Simulation summary

Compound & Space group & System & Functional & Remark & Result & observed \\
\hline
GaIn$_{3}$N$_{4}$ & #215 & Ga-site Mg (Mg$_{\mathrm{Ga}}$), 1 in every 4 substituted & DFT (PBEsol) & - & lattice constant a 4.870 Å; ⟨d$_{NN}$⟩ (dopant site, 4-fold coordination) 2.096 Å; lattice volume change on a per-atom basis 0.869 % & - \\
Sb$_{2}$Te$_{3}$ & #62 & neutral vacancy on the Sb sublattice (V$_{\mathrm{Sb}}$) (6-fold site), 40 atoms per supercell & PBE+D3(BJ) & - & average nearest-neighbor outward relaxation at the defect site -0.242 Å; largest host-atom relaxation distance 1.288 Å & - \\
Si2CGe & P3m1 & (11-20) surface, 8.5 Å film & WC & - & surface energy per unit area 0.4 J m⁻² & - \\
ZrCuSiP(100) & #129 & 5.3 Å thin film & PBE+rVV10L & - & N(E) within ~0.2 eV of E$_{F}$ 0.695 states/eV per atom & - \\
zircon-type BiVO$_{4}$(110) & - & 5.2 Å thin film & HSEsol & - & theoretical bandgap energy 4.7 eV & - \\
BiSbTa2Se8 & - & sheet & rev-vdW-DF2 & - & theoretical bandgap energy 0.0 eV & - \\
NbW3 & P4/mmm & neutral Nb-on-W antisite (next to 8 W), 32-atom cell & DFT (PBEsol) & - & average nearest-neighbor outward relaxation at the defect site 0.017 Å; largest host-atom relaxation distance 0.017 Å & - \\
Mn$_{3}$Sn(0001) & #194 & 4.3 Å thin film & DFT (LDA) & - & net magnetization 2.4 μB/atom & - \\
CdSb$_{2}$(100) & #33 & 11.3 Å thin film & PBE+D3(BJ) & - & EA 3.4 eV & - \\
GeBi$_{2}$Sb$_{2}$S$_{7}$ & #156 & neutral H at an interstitial site (H$_{\mathrm{i}}$), 36 atoms per supercell & rVV10 & doubtful & net spin magnetization integrated over the cell 0.378 μ_B; max. atomic spin moment m$_{s}$ 0.040 μ_B & - \\
Cd4Se3S & Pm-3m & In substituting for Cd (next to 6 Se), 6.25% In & DFT (PBE) & - & N(E) within ~0.4 eV of E$_{F}$ 0.083 states/eV per atom & - \\
rutile VO$_{2}$(100) & #136 & 4.5 Å thin film & DFT (r2SCAN) & - & vacuum work function 5.3 eV & VO2 (P21/c): work function 4.81 eV \\
B2 CoFe(110) & #221 & 5.9 Å thin film & DFT (PBEsol) & - & average nearest-neighbor distance 2.390 Å; film thickness t from the outermost nuclear positions 3.983 Å; shortest interatomic distance 2.352 Å & - \\
CdHgSe$_{2}$(11$\bar{2}$0) & #156 & 8.7 Å thin film & DFT (PBEsol) & - & EA 4.5 eV & - \\
Al$_{4}$As$_{3}$P & #215 & - & MACE-MPA-0+D3(BJ) (machine-learned potential) & - & formation energy from the elements -0.5 eV per atom & - \\
InGaAsSb(11$\bar{2}$0) & #160 & 6.4 Å thin film & DFT (LDA) & - & vacuum work function 5.0 eV & - \\
GaAl$_{2}$As$_{3}$ & #8 & Al-site Be (Be$_{\mathrm{Al}}$), 1 in every 10 substituted & DFT (PBEsol) & doubtful: it relaxed to a cell whose proportions differ from the given one's by over 8% & theoretical maximum gap around the Fermi energy 1.298 eV; theoretical energy gap between occupied and unoccupied states 0.000 eV & - \\
ordered In$_{0.5}$Ga$_{0.5}$AlO$_3$ & R3, rhombohedral & neutral v$_{Al}$ defect (site 2 of 2), 40-atom host supercell, chemical potentials taken from the elemental phases & DFT (PBE) & - & formation energy E$_{f}$ 11.1 eV & - \\
SnPtSe$_{4}$ & #10 & - & rVV10 & - & average volume per atom 24 Å³/atom & - \\
SnSeS(110) & #74 & 5.3 Å thin film & HSE06@PBE & - & EA 4.4 eV & - \\
InGaSe$_{2}$ & #186 & - & PBE+D3(BJ) & - & CBM effective mass 0.08 mₑ & - \\
CoNiGeSi$_{3}$ & #160 & - & SevenNet-0 (machine-learned potential) & - & formation energy from the elements -0.4 eV per atom & - \\
Ti$_{2}$MoAl(110) & #225 & 4.4 Å thin film & PET-OMat-S (machine-learned potential) & - & surface energy per unit area 2.0 J m⁻² & - \\
Al1 Ga2 In1 O6 & P1, No. 1 & - & DFT (r2SCAN) & - & lattice constant a 3.112 Å; unit-cell parameter b 5.900 Å; cell parameter along the c axis 6.632 Å & - \\